First-principles data

formula, symmetry, functional, total-energy difference E − E(ordered I212121) [meV atom⁻¹]
MgSnCSe, Pmm2, r²SCAN, -6.283